Calculated properties

| crystal | system | method | remark | result |
|---|---|---|---|---|
| CH3CC(a) → CH2CC(a) + H(a) on the Si-terminated (111) face of CoSi2 | - | rev-vdW-DF2 | this method missed its lab check | activation energy from the adsorbed reactant 1.53 eV |
| surface reaction CH3NC_ads → CH2NC_ads + H_ads on single-crystal W(110) | - | optB88-vdW//rev-vdW-DF2 | the same calculation in rev-vdW-DF2 missed its lab check | activation energy from the adsorbed reactant 0.95 eV |
| F loss from MoF2* to give MoF* and F* on the Si-terminated (10-11) facet of hexagonal-phase MoSi2 | - | r2SCAN+rVV10//rev-vdW-DF2 | the same calculation in rev-vdW-DF2 missed its lab check; the saddle has no imaginary mode on a rigid slab; the surface itself rearranges; the saddle is mainly another motion than the bond's breaking | activation energy from the adsorbed reactant 0.57 eV |
| reaction Ir(MeCp)(cod)* → Ir(cod)* + (MeCp)* on Ir(211) | cod: 1,5-cyclooctadiene | rev-vdW-DF2 | this method missed its lab check | activation energy from the adsorbed reactant 0.29 eV; Ea,app (from the gas-phase reactant) -4.08 eV |
| elementary step Al(CH3)2Cl* → Al(CH3)2* + Cl* at the Al/Ir-terminated (110) surface of IrAl | - | r2SCAN+rVV10//rev-vdW-DF2 | the same calculation in rev-vdW-DF2 missed its lab check | activation energy from the adsorbed reactant 0.50 eV; Ea,app (from the gas-phase reactant) -1.70 eV |
| reaction Ti(N(CH3)2)2NCl* → Ti(N(CH3)2)2N* + Cl* on N/Ti-terminated TiN(100) | - | optB88-vdW//rev-vdW-DF2 | the same calculation in rev-vdW-DF2 missed its lab check | activation energy from the adsorbed reactant 0.85 eV |
| Cl transfer from adsorbed SiCl3OC(CH3)(CHC(CH3)(O)) to the Si-terminated (011) surface of MnP-type RhSi (lattice constants b < a < c) to form SiCl2OC(CH3)(CHC(CH3)(O))* and Cl* | - | rev-vdW-DF2 | this method missed its lab check; a lower, chelated state may have been missed | activation energy from the adsorbed reactant 0.83 eV |
| the reaction CHCHC* → CCHC* + H* on Rh(111) | - | optB88-vdW//rev-vdW-DF2 | the same calculation in rev-vdW-DF2 missed its lab check | activation energy from the adsorbed reactant 0.84 eV |
| dissociation step *CH3CH(CH3)NCCHNC(C)CH3 → *CH3CH(CH3)NCCHN + *CH3CC on the (110) facet of CoAl terminated by both Al and Co | - | optB88-vdW//rev-vdW-DF2 | the same calculation in rev-vdW-DF2 missed its lab check; the program warned about an electronic state | activation energy from the adsorbed reactant 0.85 eV |
| scission of a ring bond in cyclo[CCHCHCHCHCH]*, yielding CHCHCHCCHCH*, on Ru(10-11) | - | r2SCAN+rVV10//rev-vdW-DF2 | the same calculation in rev-vdW-DF2 missed its lab check | activation energy from the adsorbed reactant 1.10 eV |
| dissociation of adsorbed cyclo[C(CH2CH3)(SiI2)CHCHCHCH] into adsorbed EtCp and SiI2 on the Si-terminated IrSi(011) surface (lattice parameters b < a < c) | - | r2SCAN+rVV10//rev-vdW-DF2 | the same calculation in rev-vdW-DF2 missed its lab check; a lower path, on which other bonds change too, may exist | activation energy from the adsorbed reactant 1.15 eV |
| the reaction CHCC* → CCC* + H* on Ni/Si-terminated NiSi(111) | - | RPBE//rev-vdW-DF2 | - | activation energy from the adsorbed reactant 1.84 eV |